β-Ga2O3 in C2/m, C on O's site next to a vacancy of O, charge +1, spin 1/2, on the O site with 3 Ga at a mean 1.91 Å and the O site with 4 Ga at a mean 2.01 Å, about Cs symmetry, nucleus: Ga with 3 O at 1.87 to 1.89 Å and 1 C at 1.94 Å, 1.94 Å from the atom with the most spin | r2SCAN on HSE06 geometries (remark: this charge is never the stable one) | CQ(⁶⁹Ga): -39.5 MHz | integrated spin magnetization in the atom's Voronoi volume: 0.015 electrons
stepped Ru(10-15) with one Ru atom at a depth of 2.3 Å replaced by O, O relaxes off the site | BEEF-vdW on rescaled rev-vdW-DF2 geometries (remark: the same calculation in rev-vdW-DF2 missed its lab check on pure metals; metastable, as the impurity lies over 1 eV lower away from the site) | E_sub (O from H2O(g) − H2(g), Ru to Ru(s)): 3.37 eV | energy of the impurity at this site relative to the same kind of site 3.9 Å deep (negative means more stable here): -0.34 eV
tetragonal PdBi2, r2SCAN structure | HSE06 + Boltzmann transport with a constant relaxation time (remark: the same calculation in r2SCAN missed its lab check on Hall coefficients for a constant mean free path; without dispersion, so weakly bound layers or chains may lie too far apart; the lattice has imaginary phonons at 295 K in one or more functionals) | normal Hall coefficient at 295 K (low field along a, negative for n-type conduction): -1.25 ×10⁻¹⁰ m³/C | initial slope dρ_H/dB of the ordinary Hall resistivity at 295 K for B ∥ c (negative if electron-like): -1.85 ×10⁻¹⁰ m³/C | orientationally averaged weak-field ordinary Hall coefficient at 295 K: -1.45 ×10⁻¹⁰ m³/C
SiF3 adsorbed on the Si-terminated (10-11) surface of hexagonal MoSi2 | RPBE//rev-vdW-DF2 (remark: the same calculation in rev-vdW-DF2 missed its lab check) | E_form (ref. HF(g), SiH4(g), H2(g)): -3.47 eV
2,2,6,6-tetramethyl-3,5-heptanedione (enol) adsorbed on amorphous SiO2 with 4.1 F per nm², coverage 0.69 per nm², intact | r2SCAN+rVV10 (remark: not checked against measurements; one small patch, and a learned potential made the glass; the surface is metastable, as it has a lower form) | binding energy to the surface (negative if bound): -0.79 eV
polar orthorhombic (Pca21) HfO2 with Al on 3.12% of the cation sites and Nb on 3.12% of the cation sites, stress-free, one quasi-random Hf30AlNbO64 cell | r²SCAN | mean static dielectric constant at fixed strain: 22.6 | ε11^S (static, a = long axis): 19.5 | b-axis static k value at fixed strain: 24.7 | κ along the polar axis c (static, fixed strain): 23.6
hydrogen-passivated Si0.5Ge0.5(100)-2×1 surface (one H on each dimer atom), C atom (in C2H6Al; bonded to 3 H and Al; one of 2 alike) of reacted AlMe3 (split into C2H6Al (on Ge) and CH3 (on Si)), coverage 0.82 per nm² | HSE06 ΔSCF on r2SCAN+rVV10 geometries (remark: its lab check passed, but had no case like this; one random arrangement of the alloy; other products may be lower) | binding energy Eb of the carbon 1s level with respect to the vacuum level of the surface without adsorbates (calibrated to one measured line): 288.12 eV
gaseous WBr3, name: tungsten tribromide | binary-encounter-Bethe (BEB) theory on Hartree-Fock orbitals with an ωB97M-V threshold (remark: not checked against measurements; Hartree-Fock's electronic state may differ from DFT's) | maximum total electron-impact ionization cross section: 16.2 Å² | electron ionization (EI) cross-section peak energy: 64 eV
Y5Ge4 in Cmce, r2SCAN structure, axes b < c < a | PBEsol | ballistic conductance per unit area across the (001) plane: 0.269 ×10¹⁵ S/m² | ballistic conductance per unit area across the (100) plane: 0.0900 ×10¹⁵ S/m² | ballistic conductance per unit area across the (010) plane: 0.259 ×10¹⁵ S/m² | ballistic conductance per unit area across the (110) plane: 0.235 ×10¹⁵ S/m² | ballistic conductance per unit area across the (101) plane: 0.248 ×10¹⁵ S/m² | ballistic conductance per unit area across the (011) plane: 0.274 ×10¹⁵ S/m²
amorphous indium gallium zinc oxide with an atomic ratio of In:Ga:Zn = 1:4:1, O atom (neighbours Ga at 1.85 Å (which has 3 O), Zn at 1.95 Å (4 O), In at 2.06 Å (6 O); 3.23 Å from the defect) at an O vacancy (charge 0; the missing O was bonded to 3 Ga; nearest metals Ga at 1.4 Å, Ga at 1.6 Å, Ga at 2.1 Å, Ga at 2.8 Å and Ga at 3.4 Å) | LAK on r2SCAN geometries (remark: such values missed their lab check; a learned potential made the glass) | ¹⁷O C_Q: 4.83 MHz | asymmetry ηQ of the quadrupole coupling tensor: 0.65
gas-phase protolysis MoH2Cp2 + CH3OH → MoH(CH3O)Cp2 + H2 | ωB97X-D3(BJ) | ΔS‡(298 K, 1 bar) relative to separated reactants on the singlet surface: -153.4 J/(mol K) | ΔZPVE from the separated reactants to the singlet TS: -13.2 kJ mol⁻¹
MgSiO3 in non-crystalline form, reaction Si-O + H2O → Si-OH + H-O of one molecule with one Si-O bond, at one 1.61 Å bond picked as typical, with the attacked Si bonded to 4 O, and the leaving O to 1 Si and 3 Mg at angles of 82°, 99° and 113° to the bond | rev-vdW-DF2 on r2SCAN+rVV10 geometries (remark: not checked against measurements; a learned potential made the glass; other bonds change too; the search is unsure in glasses with a metal) | energy of the pre-reaction complex relative to the gas-phase molecule and the bare glass: 0.30 eV